{"formula": "vertical MoS₂/InSe heterostructure of monolayers", "xc": "r2SCAN+rVV10 with HSE06 band edges", "remark": "this method failed a lab check: barrier for holes", "valence band lineup (bottom layer measured from the top layer) [eV]": -0.201}
{"formula": "MoSi2N4 on Bi2Te3", "xc": "r2SCAN+rVV10 with HSE06 band edges", "remark": "this method failed a lab check: barrier for holes", "valence band lineup (bottom layer measured from the top layer) [eV]": 0.387}